Calculated properties

[r2SCAN] rhombohedral copper indium aluminum sulfide (CuInAl4S8) in R3m, rhombohedral: ⟨V_Bader⟩(Cu) = 14.2 Å^3, ⟨V_Bader⟩(In) = 14.0 Å^3, ⟨V_Bader⟩(Al) = 5.0 Å^3, ⟨V_Bader⟩(S) = 26.3 Å^3
[r2SCAN+rVV10] monoclinic thallium actinium sulfide (Tl5AcS4) in C2/m, monoclinic: E_f = -0.92 eV per atom